Simulation summary

| Crystal | Space group | System | Functional | Remark | net magnetic moment μ [Bohr magnetons per atom] |
|---|---|---|---|---|---|
| Rh2Co5Ni | R3m | (11-20) surface, 5.1 Å film | DFT-PBEsol | - | 1.45 |
| VCa$_6$SO$_7$ | F$\bar{4}$3m | - | DFT-PBEsol | - | 0.07 |
| Cu$_2$Co$_3$ (10$\bar{1}$1) | R$\bar{3}$m | d$_{slab}$ = 6.4 Å | r²SCAN+rVV10 | - | 1.11 |
| CuNi$_3$ (11$\bar{2}$0) | R$\bar{3}$m | d$_{slab}$ = 3.7 Å | PBEsol+SOC | - | 0.52 |
| Fe$_2$ErSi$_2$ (100) | I4/mmm | d$_{slab}$ = 3.9 Å | DFT-PBEsol | doubtful | 1.17 |
| GaFe$_2$Mn (110) | Fm$\bar{3}$m | d$_{slab}$ = 7.9 Å | DFT (r2SCAN) | not the ground state | 1.91 |
| Fe2Ni3Pt4 | Fmm2 | - | DFT (r2SCAN) | - | 1.14 |
| IrV$_2$Te$_6$ (110) | C2/m | d$_{slab}$ = 7.7 Å | DFT (r2SCAN) | - | 0.33 |